formula  method  remark  thermochemical threshold energy at 0 K [eV]
the gas-phase dissociative ionization e⁻ + MoF5(SH) → MoF5⁺ + SH + 2 e⁻  ωB97M-V//ωB97X-D3(BJ)  not checked against measurements  11.26
gas-phase ion-pair formation e⁻ + LaCl3(OMe2) → LaCl2(OMe2)⁺ + Cl⁻ + e⁻  B2GP-PLYP-D3(BJ)//ωB97X-D3(BJ)  not checked against measurements  7.12